Simulation summary

compound; space group; functional; ⟨dNN⟩ (N site, 4-fold coordination) [angstrom]
GaAlN2; C2/m, No. 12; DFT (r2SCAN); 1.853